First-principles data

3C-SiC [F-43m], vacancy of Si, 3C polytype, charge -1, spin 3/2, about Td symmetry by DD-PBE0 on HSE06 geometries (remark: such values missed their lab check; not corrected for spin contamination; values under 150 MHz may be the supercell's) → ZFS parameter D (spin-spin only) 0.00 MHz, magnitude of the zero-field splitting parameter E (spin-spin contribution only) 0.00 MHz
alpha-quartz SiO2 [P3221], C on O's site, charge 0, spin 1, about C1 symmetry by DD-PBE0 on HSE06 geometries (remark: such values missed their lab check; not corrected for spin contamination) → ZFS parameter D (spin-spin only) 24168 MHz, magnitude of the zero-field splitting parameter E (spin-spin contribution only) 231 MHz
diamond cubic Si [Fd-3m], vacancy of Si next to interstitial H, charge -1, spin 1, about C3v symmetry by PBEsol on HSE06 geometries (remark: such values missed their lab check; the ground state is unsure; not corrected for spin contamination) → ZFS parameter D (spin-spin only) 575 MHz, magnitude of the zero-field splitting parameter E (spin-spin contribution only) 0.00 MHz
diamond (C), As-vacancy complex, charge +1, spin 1, about D3d symmetry by DD-PBE0 on HSE06 geometries (remark: such values missed their lab check; not corrected for spin contamination) → ZFS parameter D (spin-spin only) 841 MHz, magnitude of the zero-field splitting parameter E (spin-spin contribution only) 0.00 MHz